Calculations on a (100)-oriented film of AgAl (parent-cubic {110} orientation, with a thickness of about 9 Å) with PBEsol yield a work function of 4.2 eV.
Calculations on the (100) surface plane of Ti2Pt (I4/mmm) (7.8 Å thick film) with MS-PBEl yield a work function of 3.6 eV.
With HSE06+D3(BJ), we obtain for a 2D sheet of ordered NiSe1.5S0.5 (C2/m) (2-layer stack) (remark: doubtful) a work function of 5.0 eV.
Calculations on the (110) surface plane of ordered Hf0.5Ti1.5CN (P4mm) (4.4 Å thick film) with PBEsol yield a work function of 3.1 eV.
Calculations on the (110) surface plane of ZrAg2In (P4mm) (6.8 Å thick film) with LDA yield a work function of 4.2 eV.
Calculations on the (110) surface of L10 CoNi (P4/mmm) (5.1 Å film) with PBEsol yield a work function of 4.9 eV.
Calculations on the (010) surface plane of Pd5Ag (Cmmm) (17.6 Å thick film) with r2SCAN yield a work function of 5.1 eV.
With HSE06, we obtain for the (100) surface of FeCoGa (I4mm) (7.1 Å film) (remark: doubtful) a work function of 3.6 eV.
Calculations on the (11-20) surface plane of ScO (R-3m) (8.2 Å thick film) with r2SCAN+D3(BJ)-ATM yield a work function of 2.7 eV.
Calculations on the (110) surface plane of Zr5Ru4Cu (P4/mmm) (9.1 Å thick film) with PBEsol yield a work function of 4.2 eV.
With r2SCAN, we obtain for the (10-10) surface plane of Mg2RuGa (P63/mmc) (3.7 Å thick film) a work function of 3.4 eV.
Calculations on the (010) surface of PdCrO4 (Cmmm) (9.5 Å film) with TM yield a work function of 6.3 eV.
Calculations on the (10-10) surface plane of YCuPb (P63mc) (11.8 Å thick film) with HSE06 yield a work function of 4.4 eV.
Calculations on the (010) surface plane of ordered Zr0.5Ti0.5Si0.5Ge0.5 (Pm) (5.5 Å thick film) with HSE06 yield a work function of 3.9 eV.
With r2SCAN+SOC, we obtain for the (0001) surface of TaRh3 (R-3m) (4.4 Å film) a work function of 4.9 eV.
Calculations on the (100) surface plane of MnFe7 (I4/mmm) (3.9 Å thick film) with HSE06 (remark: doubtful) yield a work function of 4.7 eV.
Calculations on the (010) surface plane of ZrNb2C3 (Immm) (6.8 Å thick film) with optB88-vdW yield a work function of 3.7 eV.
Calculations on the (100) surface plane of PdZn3 (I4/mmm) (7.5 Å thick film) with r2SCAN yield a work function of 4.3 eV.
Calculations on the (110) surface plane of Ti2MnFe (P4/mmm) (4.1 Å thick film) with r2SCAN (remark: doubtful) yield a work function of 4.2 eV.
With optB88-vdW, we obtain for the (101) surface plane of LaAu2Ag2 (I4/mmm) (11.5 Å thick film) a work function of 4.2 eV.
With PBEsol, we obtain for the (10-10) surface plane of HfN (P63/mmc) (8.1 Å thick film) a work function of 3.8 eV. As measured, HfN (Fm-3m) has a work function of 3.7 eV.
Calculations on the (11-20) surface plane of La2Zr3Zn2 (R3m) (12.7 Å thick film) with vdW-DF-cx yield a work function of 2.6 eV.
With r2SCAN, we obtain for the (100) surface plane of Pd8SbSe2 (C2/m) (13.9 Å thick film) a work function of 4.8 eV.
Calculations on the (110) surface plane of HgSnBi2 (Fm-3m) (8.1 Å thick film) with r2SCAN+SOC yield a work function of 4.1 eV.